First-principles data

4H-Ag in P63/mmc, (0001) slab, 7.0 Å film by DFT-LDA (remark: doubtful: the k-mesh, or the interpolation on it, may be too coarse) => work function 5.0 eV [measured: Ag (phase not stated): work function 4.26 eV (polycrystal, not well substantiated, photoelectric)]
fluorite-type CoSi2, (111) slab, 15.4 Å film by DFT (PBEsol) => γ_surf 1.7 J/m^2